First-principles data

## CaIrSn in Pnma, #62
r²SCAN+rVV10 results
formation energy: -0.64 eV/atom

## rhombohedral Al₄C₃
a photodiode's simulation (drift-diffusion, with HSE06's gap and AMSET on r²SCAN's bands) results
bandwidth-efficiency product: 0.00 GHz
quantum efficiency at 670 nm: 0.00 %

## Ag₂HgSnTeSe₃ in P1, #1
optB86b-vdW results
volume: 29.6 Å³/atom

## In4GeS4 in Pa-3
r²SCAN results
formation energy: -0.64 eV/atom

## BaBS₃ in P2₁/c, #14
r²SCAN+rVV10 results
volume: 27.5 Å³/atom

## CsTlTe5 in Cmcm
perturbation theory (r²SCAN) results
electronic permittivity, as AMSET was given it: 14.1

## CeCuAl₄ in Cmcm, #63
r²SCAN results
largest atomic moment: 0.89 μB
magnetisation: 0.00 T
size of the spin polarisation at Fermi level: 0.00 %
lead of parallel spins over the best other order: -7 meV per magnetic atom

## K₃SbSe₃ in P2₁3, #198
r²SCAN+rVV10 results
lattice thermal conductivity in its best direction at 300 K by the Boltzmann equation in r2SCAN: 0.42 W/(m K)

## MnPt₃ in I4/mmm, #139
r²SCAN results
largest atomic moment: 4.02 μB
magnetisation: 0.00 T
size of the spin polarisation at Fermi level: 0.00 %
lead of parallel spins over the best other order: -90 meV per magnetic atom
measured: MnPt3 (AuCu3 type, Pm-3m): saturation magnetisation 0.5 T (293 K); MnPt3 (Cu3Au type, Pm-3m): ordered moment 3.64 μB (for Mn, ordered state)

## BiPd₂O₄ in P1̄, #2
r²SCAN results
density: 8.93 g/cm³
energy above competing phases: -17 meV/atom
cohesive energy: 3.98 eV/atom
states at Fermi level: 0.26 per eV per atom

## BaAu₄Al₄ (001) in I4/m, #87
r²SCAN results
work function: 4.13 eV

## NbW2Mo8 in C2/m, (310) surface
r²SCAN results
surface energy: 3.32 J/m2

## Sc₅Pd₄Si₆ in Immm, #71
r²SCAN results
product of λ and the phonons' mean square energy in r2SCAN, with any correction for spin-orbit coupling: 161 meV²
logarithmic mean energy of the phonons that couple in r2SCAN, with any correction for spin-orbit coupling: 23.0 meV

## ordered Hf₀.₈₇₅Zr₀.₁₂₅O₂ in P1̄, #2
r²SCAN results
formation energy: -3.79 eV/atom

## K2GdCl5 in Pnma
Boltzmann equation in r²SCAN+rVV10 results
remark: without scattering by spins
ratio of the best direction's lattice thermal conductivity to the worst's at 300 K by the Boltzmann equation in r2SCAN: 1.59
lattice thermal conductivity in its worst direction at 300 K by the Boltzmann equation in r2SCAN: 0.71 W/(m K)
mean lattice thermal conductivity in r2SCAN with dispersion forces at 300 K: 0.864 W/(m K)

## Sr2Bi2Te5 in P-3m1
Boltzmann equation in the hybrid HSE06+D3 results
remark: relaxed again to a volume 9% smaller than its try's
ratio of the best direction's lattice thermal conductivity to the worst's at 300 K by the Boltzmann equation in HSE06: 1.67
share of the lattice thermal conductivity that is tunnelling between modes at 300 K by the Boltzmann equation in HSE06: 5.90 %
mean width of the phonons, as a share of their frequency, at 300 K by the Boltzmann equation in HSE06: 1.34 %
lattice thermal conductivity in its worst direction at 300 K by the Boltzmann equation in HSE06: 1.71 W/(m K)
mean lattice thermal conductivity in HSE06 at 300 K: 2.47 W/(m K)